Ti2Se3 (R-3c) | r2SCAN | formation energy from the elements: -1.31 eV atom⁻¹
MgAu₂SiSe₄ (Pmn2₁) | HSE06 | formation energy from the elements: -0.52 eV atom⁻¹
LiNaMoSe₄ (I-4) | r2SCAN+rVV10 | formation energy from the elements: -0.71 eV atom⁻¹
PbGe₇ (R3) | PET-OMat-S (machine-learned potential) | formation energy from the elements: 0.17 eV atom⁻¹
Ga2Al2N3P (Cm) | RPA@r2SCAN | formation energy from the elements: -0.72 eV atom⁻¹
AgTaPt₂ (Pmm2) | HSE06 (remark: doubtful: it includes the strain energy of another functional's geometry) | formation energy from the elements: -0.38 eV atom⁻¹
ScSi2 (Cmcm) | HSE06 | formation energy from the elements: -0.53 eV atom⁻¹
Ca2AgAl7 (P4mm) | r2SCAN | formation energy from the elements: -0.28 eV atom⁻¹